Q: What does r2SCAN ΔSCF on HSE06 geometries give for a Si atom (bonded to 4 O at 1.60 to 1.63 Å; 4.6 Å into the amorphous SiO2 from the interface) in a stack of SiO₂/Si(110) (model 2) (remark: atoms' shifts narrowly missed their lab check; one small model of the interface; the frozen core made Si's shifts 12% too large in test molecules; includes this model's interface dipole)?
A: The core-level Si 2p binding-energy shift (relative to the mean line inside the Si) is 3.93 eV.